BLYP run on Ta3NbC4 [I4/mmm] finished: density of states N(E) averaged over approximately E_F ± 0.2 eV = 0.324 states/eV per atom